Simulation summary

Formula & Symmetry & Case & Functional & Remark & Result \\
\hline
SrMgPF & #129 & - & SCAN+rVV10 & doubtful & m$_h$* (harmonic average over directions) 0.655 m_0 \\
AuS$_2$Cl & #20 & -0.5% uniaxial strain along [100] & rev-vdW-DF2 & - & average electron effective mass 0.42 m_0 \\
TiNb3S4Se4 & P3m1 & at 6 GPa & r²SCAN+D3(BJ)-ATM & - & average volume per atom 19.0 Å^3/atom \\
CoCuAl & #107 & - & AM05+SOC & - & density of states within about 0.2 eV of the Fermi energy 0.514 states/eV per atom \\
SiClF$_3$ (chlorotrifluorosilane) & #36 & at 3 GPa & M06 & - & calculated energy gap 8.87 eV \\
C$_5$H$_6$N$_2$S$_5$ & #2 & - & PBEsol+D3 & doubtful: it includes the strain energy of another functional's geometry & E$_f$ -0.10 eV per atom \\
InGaTeS & #6 & Pm order with 100% unlike pairs & evGW0@PBEsol & - & calculated energy gap 0.96 eV \\
BaSr$_3$O$_3$ & #44 & -0.5% biaxial strain in the (001) plane & r2SCAN & - & average volume per atom 27.7 Å^3/atom \\
Nb$_2$MnPt$_9$ & #123 & - & OFR2 & - & calculated energy gap 0.00 eV \\
ZrScFe$_7$ & #8 & - & PBEsol & - & E$_f$ -0.17 eV per atom \\
Sn$_2$Cd$_3$S$_3$Se$_2$ & #160 & - & HSE06 & - & calculated direct band gap 1.350 eV \\
Li$_2$SnF$_6$ (lithium hexafluorostannate) & #150 & -1% biaxial strain in the (10-10) plane & r2SCAN & - & lattice constant c 4.589 Å \\